DFT results

Q: What does DFT-r2SCAN give for N on O's site next to Ti on Hf's site in HfZrO4 (space group Pc) (polar orthorhombic phase, Hf and Zr in alternate (001) planes, charge +1, on the O site with 2 Hf at 2.04 to 2.14 Å and 1 Zr at 2.17 Å) (remark: such values missed their lab check)?
A: The initial-state O 1s binding-energy shift from the perfect crystal (one atom 4.8 Å from the defect's centre) is 0.24 eV.